With rev-vdW-DF2, we obtain for an ordered monolayer of the sulfonic acid C12H26O3S (R-SO3H → RSO3* + H*, R = dodecyl, H* on a surface anion) on pristine (100) face of MgO (molecules packed at 4.55 per nm², 2 to a cell) (remark: not checked against measurements) an energy change per molecule on reaction of the gas with the uncoated surface (negative if energy is released) of -2.89 eV and a grafting energy per unit area from the vapour onto the ungrafted surface (negative = favourable) of -13.1 eV/nm².

Calculations on Ti-alloyed polar Pca2₁ Hf$_{0.25}$Zr$_{0.75}$O$_2$ with Ti on 3.12% of cation sites (zero stress, single Zr$_{24}$Hf$_7$TiO$_{64}$ SQS, homogeneous polarization switching via Pbcm, O ions crossing the cation planes) with r²SCAN+rVV10 yield a volume per cation site at the transition state of 32.73 Å3 and a calculated bandgap (at the transition state) of 3.60 eV.

Calculations on a Zn atom (bonded to 4 O at 1.96 to 2.08 Å) (the lower in coupling of 2 such) in amorphous In-Zn oxide (In:Zn = 1:3) (defect-free, quenched sample 5) with r²SCAN with semicore states (remark: such values missed their lab check; a learned potential made the glass) yield a zinc-67 quadrupolar coupling C_Q of 18.5 MHz.

Calculations on a Zn atom (bonded to 4 O; 2.12 Å from the defect) at an O vacancy (charge 0; the missing O was bonded to 5 Zn; nearest metals Zn at 1.7 Å, Zn at 1.8 Å, Zn at 2.0 Å, Zn at 2.1 Å and Zn at 2.5 Å) in amorphous indium zinc oxide with an atomic In:Zn ratio of 1:2 with HSE06 on r²SCAN geometries (remark: such values missed their lab check; a learned potential made the glass; it may ionize in a larger cell) yield a zinc-67 quadrupolar coupling C_Q of 21.8 MHz.

With r²SCAN + transition-state theory with a kT/h prefactor, we obtain for a regular O atom near the interface of GeO2 on Ge(001) (0.8 Å into the Ge from interface 2, total charge +1, reaction: H in a bond of the channel → H on the interface's O) (remark: one path at one site in one model; not checked against measurements) a log10(k$_{forward}$ [s⁻¹]), ZPE included, at 125 °C of -0.8, a log10(k$_{forward}$ [s⁻¹]), ZPE included, at 400 °C of 5.0, a log10 of the ZPE-corrected reverse rate constant in s⁻¹ at 125 °C of -11.6 and a log10 of the ZPE-corrected reverse rate constant in s⁻¹ at 400 °C of -1.4.

Calculations on the gas-phase dissociative electron attachment e⁻ + P(SMe)3 → P(SMe)2⁻ + SMe with PBE0-D3(BJ)//ωB97X-D3(BJ) (remark: not checked against measurements) yield a 0 K thermochemical limit for the reaction of 0.97 eV.

With r²SCAN+rVV10//rev-vdW-DF2, we obtain for Al(CH3)3I adsorbed on Al/Cu-terminated θ-CuAl2(101) (remark: the same calculation in rev-vdW-DF2 missed its lab check) a formation energy referenced to solid Al and gas-phase CH$_4$, HI and H$_2$ of -0.28 eV.

Calculations on Ar$_{\mathrm{i}}$ diffusion in hexagonal Ru (space group P6$_3$/mmc) with PBEsol on rescaled r²SCAN geometries (remark: not checked against measurements; the small cell strains the interstitial, raising its energy; the small cell strains the saddle, raising its energy) yield a migration barrier for 3D diffusion without ZPE correction of 1.10 eV and an energy barrier to diffusion in 3D with zero-point vibrational energy from r2SCAN of 1.08 eV.